DFT (r2SCAN) gives HfZr3Se8 (Pmmm) a V/N of 23.6 Å³ per atom.